Calculated properties

Calculations on Ti2RhC (R-3m) with SevenNet-0 (machine-learned potential) yield a shear modulus (Hill average) of 63.62 GPa, a Young's modulus (Hill average) of 170.3 GPa, an elastic constant C11 of 262.5 GPa, an elastic constant C12 of 93.90 GPa, an elastic constant C13 of 143.6 GPa and an elastic constant C33 of 325.8 GPa.
With hybrid DFT (HSE06), we obtain for a (001)-oriented monoclinic Zr3Au2Zn4 surface (C2/m) (21.0 Å thick) a density of states within about 0.2 eV of the Fermi level of 0.581 states/eV per atom.
With DFT (r2SCAN), we obtain for a sheet of GeTe (P3m1) (3 layers) (remark: doubtful) an ionization energy of 4.83 eV.
With SCAN0, we obtain for P substituting for Sb (site 2 of 3) in SbTe (P-3m1) (1 in 24) (remark: doubtful) a calculated widest gap near the Fermi level of 0.479 eV and a calculated gap between filled and empty levels of 0.479 eV.